With r²SCAN+rVV10, we obtain for TaNbRu₄ (P-3m1, trigonal) a density of states within about 0.4 eV of the Fermi level of 0.955 states/eV per atom.